Compound; Space group; Functional; Enthalpy of formation [eV atom⁻¹]
Pb4CdSe2STe2; Cm; SevenNet-0 (machine-learned potential); -0.48